DFT results

Within HSE06 on r2SCAN+rVV10 geometries, TiO2 (anatase, 8 f.u.) with W on 1 of the Ti sites and N on 2 of the O sites (fully optimized lattice, most stable atomic arrangement found) (remark: the same calculation in r2SCAN+rVV10 missed its lab check; these methods wrongly put other TiO2 phases below rutile) is found to have a relative phase energy E − E(rutile) of -102.9 meV per formula unit.
Within PBEsol, α-PbO2-type TiO2 with 2 Hf substituted for Ti per 8 formula units (one SQS supercell, lattice and ions fully relaxed) (remark: the same calculation in r2SCAN+rVV10 missed its lab check; these methods wrongly put other TiO2 phases below rutile; the α-PbO2-type cell's phonons weren't tested) is found to have a relative phase energy E − E(rutile) of -46.2 meV per formula unit.
Within LDA, Al-doped, O-deficient anatase TiO2 (2 Al_Ti + 1 V_O in 16 f.u.) (fully optimized lattice, most stable atomic arrangement found) (remark: the same calculation in r2SCAN+rVV10 missed its lab check; these methods wrongly put other TiO2 phases below rutile) is found to have a relative phase energy E − E(rutile) of 7.1 meV per formula unit.
Within LDA, anatase TiO2 with 2 Y for Ti and 1 O vacancy in 24 formula units (lowest arrangement found, stress-free) (remark: the same calculation in r2SCAN+rVV10 missed its lab check; the rutile cell can't hold a distortion that may lower it; these methods wrongly put other TiO2 phases below rutile) is found to have a relative phase energy E − E(rutile) of -43.7 meV per formula unit.
the 8-formula-unit anatase TiO2 cell containing 2 Mg_Ti and 2 oxygen vacancies (V_O) (fully optimized lattice, most stable atomic arrangement found) was studied in r2SCAN+rVV10 (remark: this method missed its lab check; the rutile cell is probably only metastable; the anatase cell is probably only metastable; the anatase cell is partly reconstructed; these methods wrongly put other TiO2 phases below rutile), where its relative phase energy E − E(rutile) equals -217.5 meV per formula unit.
Zr-substituted anatase TiO2 (4 Zr on Ti sites per 8 formula units) (one SQS supercell, lattice and ions fully relaxed) was studied in r2SCAN+rVV10 (remark: this method missed its lab check; these methods wrongly put other TiO2 phases below rutile), where its relative phase energy E − E(rutile) equals -11.4 meV per formula unit.
Within r2SCAN+rVV10, brookite TiO2 with 1 Be for Ti and 1 O vacancy in 8 formula units (lowest arrangement found, stress-free) (remark: this method missed its lab check; the brookite cell is partly reconstructed; these methods wrongly put other TiO2 phases below rutile; the brookite cell's phonons weren't tested) is found to have a relative phase energy E − E(rutile) of -14.2 meV per formula unit.
anatase TiO2:In,H (2 In replacing Ti, 2 interstitial H, 8-formula-unit cell) (fully optimized lattice, most stable atomic arrangement found) was studied in PBEsol (remark: the same calculation in r2SCAN+rVV10 missed its lab check; these methods wrongly put other TiO2 phases below rutile), where its relative phase energy E − E(rutile) equals 7.1 meV per formula unit.
Within LDA, brookite GeO2 (at zero stress) (remark: the same calculation in r2SCAN+rVV10 missed its lab check; the brookite cell's phonons weren't tested) is found to have a relative phase energy E − E(rutile) of 192.9 meV per formula unit.
Within HSE06 on r2SCAN+rVV10 geometries, brookite SnO2 (at zero stress) (remark: the same calculation in r2SCAN+rVV10 missed its lab check; the brookite cell's phonons weren't tested) is found to have a relative phase energy E − E(rutile) of 166.6 meV per formula unit.
α-PbO2-type TiO2 with 6 Sn substituted for Ti per 8 formula units (one SQS supercell, lattice and ions fully relaxed) was studied in r2SCAN+rVV10 (remark: this method missed its lab check; these methods wrongly put other TiO2 phases below rutile; the α-PbO2-type cell's phonons weren't tested), where its relative phase energy E − E(rutile) equals -11.1 meV per formula unit.
α-PbO2-structured TiO2 with 1 Ti replaced by Al and 1 O replaced by Cl in a cell of 16 formula units (fully optimized lattice, most stable atomic arrangement found) was studied in LDA (remark: the same calculation in r2SCAN+rVV10 missed its lab check; the rutile cell can't hold a distortion that may lower it; these methods wrongly put other TiO2 phases below rutile; the α-PbO2-type cell's phonons weren't tested), where its relative phase energy E − E(rutile) equals -5.4 meV per formula unit.
the 8-formula-unit anatase TiO2 cell containing 2 Zn_Ti and 2 oxygen vacancies (V_O) (fully optimized lattice, most stable atomic arrangement found) was studied in r2SCAN+rVV10 (remark: this method missed its lab check; the rutile cell is probably only metastable; the anatase cell is probably only metastable; the anatase cell is partly reconstructed; these methods wrongly put other TiO2 phases below rutile), where its relative phase energy E − E(rutile) equals -153.5 meV per formula unit.
brookite TiO2 with 1 Ti replaced by Ce in a cell of 8 formula units (at zero stress) was studied in LDA (remark: the same calculation in r2SCAN+rVV10 missed its lab check; these methods wrongly put other TiO2 phases below rutile; the brookite cell's phonons weren't tested), where its relative phase energy E − E(rutile) equals -60.1 meV per formula unit.
brookite TiO2 with 1 Sn for Ti in 16 formula units (stress-free) was studied in r2SCAN+rVV10 (remark: this method missed its lab check; these methods wrongly put other TiO2 phases below rutile; the brookite cell's phonons weren't tested), where its relative phase energy E − E(rutile) equals -4.5 meV per formula unit.
Within PBEsol, α-PbO2-type TiO2 with 6 Hf for Ti in 8 formula units (one quasi-random cell, stress-free) (remark: the same calculation in r2SCAN+rVV10 missed its lab check; these methods wrongly put other TiO2 phases below rutile; the α-PbO2-type cell's phonons weren't tested) is found to have a relative phase energy E − E(rutile) of -58.6 meV per formula unit.
TiO2 (anatase, 16 f.u.) with Sc on 1 of the Ti sites and F on 1 of the O sites (fully optimized lattice, most stable atomic arrangement found) was studied in LDA (remark: the same calculation in r2SCAN+rVV10 missed its lab check; these methods wrongly put other TiO2 phases below rutile), where its relative phase energy E − E(rutile) equals -20.3 meV per formula unit.
α-PbO2-type TiO2 with 2 In and 1 Mo both substituting for Ti per 8 formula units (fully optimized lattice, most stable atomic arrangement found) was studied in PBEsol (remark: the same calculation in r2SCAN+rVV10 missed its lab check; these methods wrongly put other TiO2 phases below rutile; the α-PbO2-type cell's phonons weren't tested), where its relative phase energy E − E(rutile) equals -60.0 meV per formula unit.
α-PbO2-structured TiO2 with 1 Ti replaced by Sr and 2 O replaced by F in a cell of 8 formula units (fully optimized lattice, most stable atomic arrangement found) was studied in LDA (remark: the same calculation in r2SCAN+rVV10 missed its lab check; the α-PbO2-type cell is partly reconstructed; these methods wrongly put other TiO2 phases below rutile; the α-PbO2-type cell's phonons weren't tested), where its relative phase energy E − E(rutile) equals -26.4 meV per formula unit.
Within HSE06 on r2SCAN+rVV10 geometries, (Al, Mo) co-doped anatase TiO2 (2 Al_Ti + 1 Mo_Ti in 8 f.u.) (fully optimized lattice, most stable atomic arrangement found) (remark: the same calculation in r2SCAN+rVV10 missed its lab check; these methods wrongly put other TiO2 phases below rutile) is found to have a relative phase energy E − E(rutile) of -62.2 meV per formula unit.
α-PbO2-structured TiO2 with 2 Nd replacing Ti and 1 vacant O site for every 12 formula units (fully optimized lattice, most stable atomic arrangement found) was studied in LDA (remark: the same calculation in r2SCAN+rVV10 missed its lab check; the rutile cell is partly reconstructed; the rutile cell can't hold a distortion that may lower it; the α-PbO2-type cell is partly reconstructed; these methods wrongly put other TiO2 phases below rutile; the α-PbO2-type cell's phonons weren't tested), where its relative phase energy E − E(rutile) equals -99.6 meV per formula unit.
α-PbO2-type TiO2 with 1 Al and 1 Ta both substituting for Ti per 8 formula units (fully optimized lattice, most stable atomic arrangement found) was studied in r2SCAN+rVV10 (remark: this method missed its lab check; these methods wrongly put other TiO2 phases below rutile; the α-PbO2-type cell's phonons weren't tested), where its relative phase energy E − E(rutile) equals -28.2 meV per formula unit.
Within r2SCAN+rVV10, α-PbO2-type TiO2 with 1 Te substituted for Ti per 8 formula units (at zero stress) (remark: this method missed its lab check; these methods wrongly put other TiO2 phases below rutile; the α-PbO2-type cell's phonons weren't tested) is found to have a relative phase energy E − E(rutile) of -30.1 meV per formula unit.
Within LDA, anatase TiO2 with 1 Bi for Ti and 1 F for O in 8 formula units (lowest arrangement found, stress-free) (remark: the same calculation in r2SCAN+rVV10 missed its lab check; these methods wrongly put other TiO2 phases below rutile) is found to have a relative phase energy E − E(rutile) of -71.5 meV per formula unit.
Within HSE06 on r2SCAN+rVV10 geometries, the 8-formula-unit brookite TiO2 cell containing 1 Sr in place of Ti and 1 vacant O site (fully optimized lattice, most stable atomic arrangement found) (remark: the same calculation in r2SCAN+rVV10 missed its lab check; the brookite cell is partly reconstructed; these methods wrongly put other TiO2 phases below rutile; the brookite cell's phonons weren't tested) is found to have a relative phase energy E − E(rutile) of -36.2 meV per formula unit.
α-PbO2-type TiO2 with 1 Sc for Ti and 1 F for O in 8 formula units (lowest arrangement found, stress-free) was studied in HSE06 on r2SCAN+rVV10 geometries (remark: the same calculation in r2SCAN+rVV10 missed its lab check; these methods wrongly put other TiO2 phases below rutile; the α-PbO2-type cell's phonons weren't tested), where its relative phase energy E − E(rutile) equals 4.8 meV per formula unit.
Within LDA, an anatase TiO2 supercell of 8 formula units with 1 Sc and 1 V substituting for Ti (fully optimized lattice, most stable atomic arrangement found) (remark: the same calculation in r2SCAN+rVV10 missed its lab check; these methods wrongly put other TiO2 phases below rutile) is found to have a relative phase energy E − E(rutile) of -14.2 meV per formula unit.
Within PBEsol, α-PbO2-structured TiO2 with 1 Ti replaced by La and 1 O replaced by F in a cell of 16 formula units (fully optimized lattice, most stable atomic arrangement found) (remark: the same calculation in r2SCAN+rVV10 missed its lab check; the rutile cell is partly reconstructed; the rutile cell can't hold a distortion that may lower it; the α-PbO2-type cell is partly reconstructed; these methods wrongly put other TiO2 phases below rutile; the α-PbO2-type cell's phonons weren't tested) is found to have a relative phase energy E − E(rutile) of -44.2 meV per formula unit.
Within r2SCAN+rVV10, brookite TiO2 with 2 Al for Ti and 1 O vacancy in 8 formula units (one quasi-random cell, stress-free) (remark: this method missed its lab check; these methods wrongly put other TiO2 phases below rutile; the brookite cell's phonons weren't tested) is found to have a relative phase energy E − E(rutile) of -21.1 meV per formula unit.
α-PbO2-type TiO2 with 3 Zr substituted for Ti per 8 formula units (one SQS supercell, lattice and ions fully relaxed) was studied in r2SCAN+rVV10 (remark: this method missed its lab check; these methods wrongly put other TiO2 phases below rutile; the α-PbO2-type cell's phonons weren't tested), where its relative phase energy E − E(rutile) equals -52.2 meV per formula unit.
α-PbO2-structured TiO2 with 2 Ga replacing Ti and 1 vacant O site for every 16 formula units (fully optimized lattice, most stable atomic arrangement found) was studied in HSE06 on r2SCAN+rVV10 geometries (remark: the same calculation in r2SCAN+rVV10 missed its lab check; these methods wrongly put other TiO2 phases below rutile; the α-PbO2-type cell's phonons weren't tested), where its relative phase energy E − E(rutile) equals 27.7 meV per formula unit.
(Gd, Ta) co-doped anatase TiO2 (1 Gd_Ti + 1 Ta_Ti in 8 f.u.) (fully optimized lattice, most stable atomic arrangement found) was studied in HSE06 on r2SCAN+rVV10 geometries (remark: the same calculation in r2SCAN+rVV10 missed its lab check; these methods wrongly put other TiO2 phases below rutile), where its relative phase energy E − E(rutile) equals -115.8 meV per formula unit.